Computed values

At the PBEsol on HSE06 geometries level, a native carbon interstitial (Cᵢ) in carbon (C) (Fd3̄m) (charge +1, spin 1/2, about D2 symmetry, nucleus: C with 4 C at 1.41 to 1.58 Å, 1.41 Å from the atom with the most spin, mean of 4 alike) shows an isotropic ¹³C hyperfine coupling constant of 21.5 MHz, a dipolar part of the ¹³C hyperfine interaction, (A∥ − A_iso)/2 of 3.90 MHz and a spin density integrated over the atom's Voronoi cell of 0.025 electrons.
According to PBEsol on rescaled r²SCAN geometries, a free-standing 3.01 nm thick (100) film of W (Im-3m) (19 atomic layers) has a g(EF), electronic density of states per atom at the Fermi level of 0.619 states/(eV atom).
According to HSE06 on r²SCAN geometries, an O atom (bonded to 1 In, 1 Ga and 2 Zn; to 1 In and 3 Zn without the defect; 3.68 Å from the defect) at an O vacancy holding one H (charge -1; as H on metal; the missing O was bonded to 1 Ga and 2 Zn; nearest metals Ga at 1.6 Å, Zn at 2.4 Å, Zn at 2.8 Å, Zn at 3.3 Å and Ga at 3.3 Å) in low-density amorphous InGaZnO₄ (5.53 g/cm³) (remark: such values missed their lab check; a learned potential made the glass; metals trap two of the electrons, and in HSE06 such forms are almost never as stable as charge +1) has a C_Q(¹⁷O) of -1.74 MHz.
At the DD-RSH-CAM level, interstitial Au in 4H-SiC (P63mc) (remark: a lower state may be missing; spin-orbit coupling matters here, and is left out; less sure for a partly filled d or f shell; the guest may have taken a host atom's site; this method missed its lab check) shows a (2+/+) double donor level above the valence band of 0.65 eV and a (2+/+) double donor level below the conduction band of 2.68 eV.
According to PBE0-D3(BJ)/SMD//B3LYP-D4 with no outer waters, the aqueous conversion of [TiO(C2O4)(OH)2]²⁻ (distorted square pyramidal, singlet, ligand bound by 2 carboxyl O) to [Ti(C2O4)(OH)4]²⁻ (octahedral, singlet, ligand bound by 2 carboxyl O) (balanced by liquid water; ligand, in any protonation state: oxalate) (remark: not checked against measurements) has a standard Gibbs energy change (ΔG°, 25 °C) of 15.3 kJ/mol.
At the r²SCAN+rVV10 level, an unsupported 8-cation-layer (011) slab cleaved from ferroelectric o-Hf₀.₅Zr₀.₅O₂ (Pca21) (polarization along the c axis, alternating Hf/Zr layers, coverage of 3 H₂O per 37 Å² on each surface) (remark: not checked against measurements) shows a mean bond distance of H₂O with 1 neighboring cation at the surface with negative polarization charge of 2.34 Å and a mean q_Bader of H₂O bound to 1 cation (P− surface) of 0.01 e.
According to HSE06+rVV10 on r²SCAN+rVV10 geometries, one Cu atom on free-standing monolayer 1H-MoSe2 with one Mo vacancy (remark: not checked against measurements; leaving the opening costs more) has a through-sheet diffusion barrier from the deepest site of 0.25 eV.
According to harmonic transition-state theory on optB88-vdW//rev-vdW-DF2, CCCC(ads) → CCC(ads) + C(ads) on Mo(321) (remark: the same calculation in rev-vdW-DF2 missed its lab check on barriers; the saddle has no imaginary mode on a rigid slab) has a log10 of the forward rate constant in s⁻¹ at 200 °C of 2.9, a log10 of the forward rate constant in s⁻¹ at 300 °C of 4.6, a log10 of the forward rate constant in s⁻¹ at 400 °C of 5.8 and a log10 of the reverse rate constant in s⁻¹ at 300 °C, per site at unit coverages of 2.2.
According to optB88-vdW//rev-vdW-DF2, N₂O on Co(0001) (remark: the same calculation in rev-vdW-DF2 missed its lab check on binding energies; some starts fell apart, so it may be short-lived) has a Gibbs adsorption energy within the harmonic approximation at 200 °C and 10 Pa of 0.34 eV, a Gibbs adsorption energy within the harmonic approximation at 300 °C and 10 Pa of 0.58 eV and a Gibbs adsorption energy within the harmonic approximation at 400 °C and 10 Pa of 0.83 eV.
According to binary-encounter-Bethe (BEB) theory on Hartree-Fock orbitals with an ωB97M-V threshold, gaseous IF (name: iodine monofluoride) (remark: not checked against measurements) has an ionization rate constant Kiz for Maxwellian electrons at Te = 2 eV of 2.2e-16 m³/s, an ionization rate constant Kiz for Maxwellian electrons at Te = 3 eV of 1.7e-15 m³/s, an ionization rate constant Kiz for Maxwellian electrons at Te = 5 eV of 9.9e-15 m³/s and an ionization rate constant Kiz for Maxwellian electrons at Te = 10 eV of 4.6e-14 m³/s.
According to r²SCAN, the polar Pca2₁ phase of HfO₂ with 3.12 cat.% Mg and compensating vacancies on 1.56% of O sites (Hf₃₁MgO₆₃ SQS (one configuration), (001) film strained biaxially by -3%, collective polarization reversal with role reversal of polar and spacer layers) (remark: not checked against measurements) has a polarization reversal barrier of 87.7 meV per formula unit, a reaction energy of polarization switching, E_final − E_initial, without dopant rearrangement of 27.9 meV per formula unit and a c-axis spontaneous polarization, half the polarization change on switching of 58.5 μC/cm2.
At the optB88-vdW//r²SCAN+rVV10 level, MoO2Cl2 adsorbed on a full inhibitor layer of butyltrihydroxysilane (bound by Si(nBu)(OH)3 + OH* → SiC4H11O3* + H2O; 3.6 per nm²), less one molecule per cell, on a-Al₂O₃ with an OH site density of 7.2 sites/nm² (A = 1.11 nm² per cell) (remark: not checked against measurements; one patch of a glass that a learned potential made; the reference layer relaxed to a lower form; the slab has a lower form) shows an adsorption energy for molecular (undissociated) adsorption, negative if favorable of -1.08 eV.